Calculated properties

[r2SCAN shifted to the HSE06 gap] Na3LiN4O12 (R32, rhombohedral): refractive index at long wavelengths = 1.56, electronic permittivity = 2.45, refractive index at 589 nm = 1.59, birefringence at long wavelengths = 0.309, birefringence at 589 nm = 0.331, Abbe number = 38
[r2SCAN] Ca2MgPt4Sb3 (P-4m2): mean Bader charge (Ca) = 1.47 e, mean Bader charge (Mg) = 1.57 e, mean Bader charge (Pt) = -1.32 e, mean Bader charge (Sb) = 0.26 e
[r2SCAN+rVV10] Hg3PaSe2F6 (C2/m): electron mass (at 4° from the normal to the ab plane) = 3.1 m_e, electron mass (at 4° from a) = 23 m_e, electron mass (along b) = 27 m_e
[r2SCAN] GaAuTi2 (P4/mmm, tetragonal): states at Fermi level with spin-orbit coupling = 0.50 per eV per atom
[r2SCAN] K3LiMn2Br9 (P-3m1): Curie temperature = 288 K, mean field temperature = 496 K, Curie Weiss temperature = 496 K, magnon bandwidth = 95 meV
[r2SCAN+rVV10] Ba2CuAgP2 (P-6m2): field gradient Vzz (Ba) = -5.94 ×10²¹ V/m², field gradient's asymmetry (Ba) = 0.00, quadrupole coupling size (Ba) = 33.9 MHz, highest NQR line (Ba) = 17.0 MHz, field gradient Vzz (Cu) = 10.8 ×10²¹ V/m², field gradient's asymmetry (Cu) = 0.00
[r2SCAN+U] FeSrF4 (I4/mcm, tetragonal): largest spin moment within a sphere = 3.45 μB, best other order less best altermagnet = -0.2 meV per magnetic atom
[r2SCAN] Zn2Pd9Co (P4/mmm, tetragonal): largest spin moment within a sphere = 2.30 μB
[r2SCAN] InAuMg6 (P-6m2, hexagonal): formation energy = -0.22 eV per atom
[r2SCAN] Pt6NiGe (Fmmm, orthorhombic): mean Bader basin volume (Ni) = 9.7 Å³, mean Bader basin volume (Pt) = 16.2 Å³, mean Bader basin volume (Ge) = 11.0 Å³
[r2SCAN] Al4Pd5Ta (P4/mmm, tetragonal): electrons per atom (filled shells, Ta 5d) = 3.9, band centre from the Fermi level (filled shells, Ta 5d) = -2.26 eV, electrons per atom (filled shells, Pd 4d) = 9.3, band centre from the Fermi level (filled shells, Pd 4d) = -4.19 eV, electrons per atom (filled shells, Al 3p) = 2.2, band centre from the Fermi level (filled shells, Al 3p) = -4.40 eV
[r2SCAN] Ga2In2Mg3 (P-1, triclinic): states at the Fermi level per eV per atom of its element (In 5s) = 0.10, states at the Fermi level per eV per atom of its element (In 5p) = 0.39, states at the Fermi level per eV per atom of its element (Ga 4s) = 0.11, states at the Fermi level per eV per atom of its element (Ga 4p) = 0.37
[r2SCAN] AuLaO3 (P21/m, monoclinic): field gradient Vzz (La) = 8.40 ×10²¹ V/m², field gradient's asymmetry (La) = 0.51, quadrupole coupling size (La) = 41.8 MHz, highest NQR line (La) = 8.73 MHz
[r2SCAN+rVV10] CaAg2BiSb (P4/nmm): unscreened plasma energy of free electrons = 4.46 eV, least unscreened plasma energy over polarisations = 1.06 eV, lowest plasmon = 11.86 eV, sunlight absorbed by an opaque piece = 47 %, daylight through a 10 nm film = 26 %, width of hyperbolic range = 0.60 eV
[r2SCAN+rVV10] Bi2Y (Pnma, orthorhombic): interband ε2 (3 eV) = 15, interband ε2 (5 eV) = 8.3
[r2SCAN+rVV10] TcBaBr6 (C2/m, monoclinic): formation energy = -1.27 eV per atom
[r2SCAN] PtPdLaSi (P4/nmm, tetragonal): states at Fermi level with spin-orbit coupling = 0.48 per eV per atom
[r2SCAN] ordered SrGa2.5Al1.5 (P-4m2, tetragonal): resistivity times mean free path along worst axis = 84.6 ×10⁻¹⁶ Ω m²
[r2SCAN] BaMg6In2 (P4/mmm): colour CIELAB (L*) = 87, colour CIELAB (a*) = 2, colour CIELAB (b*) = 1, colour CIELAB (C*) = 2
[r2SCAN shifted to the HSE06 gap] K3NaTc2O8 (C2/m): refractive index at 589 nm (at 10° from a) = 0.38, refractive index at 589 nm (along b) = 1.58, refractive index at 589 nm (at 11° from c) = 1.82
[r2SCAN] Au5Ag7 (Pmm2, orthorhombic): states at Fermi level with spin-orbit coupling = 0.26 per eV per atom
[r2SCAN+rVV10] NaKCs2S2 (Ibam, orthorhombic): hole mass (along c) = 1.7 m_e, hole mass (along a) = 5.1 m_e, hole mass (along b) = 19 m_e
[r2SCAN] Au4LaSi2 (Cmmm, orthorhombic): absorption of a small sphere in water (400 to 700 nm) = 18 μm²/μm³, absorption of a small sphere in water (700 to 1350 nm) = 6.0 μm²/μm³
[r2SCAN] Li2TeS3 (P21/c): field gradient Vzz (Te) = -31.1 ×10²¹ V/m², field gradient's asymmetry (Te) = 0.01